Calculations on the removal of one surface atom as H2O(g) on hydroxylated β-Ga₂O₃(010) (5.8 terminal and 5.8 bridging OH/nm²) after adsorption of 5.8 HF/nm² (1.37 nm² cell) with RPBE//r²SCAN+rVV10 (remark: not checked against measurements; an upper bound; the starting surface has a lower form) yield a removal energy (at the easiest site found, with any ligands taken from the surface) of 0.52 eV. Calculations on an Y-for-Ga substitution in GaSb-I (neutral, Y relaxed off the site, like an interstitial beside a vacancy) with PBEsol (partly with r²SCAN force constants) + T-matrix (remark: not checked against measurements; from a small supercell, whose images affect the defect strongly; the host's gap nearly or wholly closes in this functional) yield a lowest resonant phonon-scattering frequency (sharp or broad, from the scattering phase shifts) of 1.2 THz. With RPBE on r²SCAN+rVV10 geometries, we obtain for a wurtzite AlN(0001) capacitor with short-circuited Pt(111) electrodes (8 cation planes thick, fcc Pt strained to fit the film, abrupt single-domain model, with 1/3 N removed for each outermost cation at its top interface, polarized away from the top interface) (remark: not checked against measurements; an electrode reconstructed) an out-of-plane electric field in the film (negative if it opposes the polarization) of 2.8 MV/cm. Calculations on the gas-phase dissociative ionization e⁻ + WO2(NEt2)2 → WO2(NEt2) + NEt2⁺ (rearranged) + 2 e⁻ with ωB97M-V//ωB97X-D3(BJ) (remark: not checked against measurements) yield a thermochemical threshold energy at 0 K of 8.92 eV. With rev-vdW-DF2 on r²SCAN+rVV10 geometries, we obtain for one N2 molecule in GeO₂ glass (remark: not checked against measurements; a learned potential made the glass) a solution energy at the lowest site (from the free gas, negative if bound, median over 5 cells) of -0.25 eV. Calculations on a Tc-for-Mg substitution in rock-salt MgO (charge +1, spin 1, about D4h symmetry, nucleus: O with 1 Tc at 2.12 Å and 5 Mg at 2.12 Å, 2.12 Å from the atom with the most spin, mean of 4 alike) with r²SCAN on HSE06 geometries (remark: in a test radical the isotropic part was over 25% off the all-electron value) yield an isotropic ¹⁷O hyperfine coupling a of -2.14 MHz and an axial ¹⁷O hyperfine coupling b (A∥ = a + 2b) of -3.23 MHz. With LAK with a full core hole on r²SCAN geometries, we obtain for an O atom (neighbours Zn at 1.92 Å (which has 3 O), Zn at 1.98 Å (4 O), Zn at 1.99 Å (4 O), Zn at 2.04 Å (4 O)) in amorphous GaZnO_x (Ga/Zn = 1/2) (defect-free, quenched sample 7, 1 eV broadening, energy scale calibrated to ZnO's measured peak) (remark: not checked against measurements; a learned potential made the glass) a peak cross-section of the O K-edge absorption (1st of 3 peaks) of 1.25 Mb, a peak cross-section of the O K-edge absorption (2nd of 3 peaks) of 0.53 Mb and a peak cross-section of the O K-edge absorption (3rd of 3 peaks) of 0.55 Mb. Calculations on the ligand transfer F* + TiCl4 → Cl* + TiFCl3, which hands Cl to a top Zr atom (originally bonded to 6 F) on glassy ZrF₄ (1.39 nm² cell) with RPBE//r²SCAN+rVV10 (remark: not checked against measurements; one site of one small amorphous model) yield an adsorption energy before reaction (negative if bound) of 0.50 eV, a reaction energy (from the separated reactants to the separated products) of 0.10 eV, a reaction energy (from the separated reactants to the adsorbed products, before desorption) of 0.78 eV and a desorption energy of the gaseous product of -0.68 eV.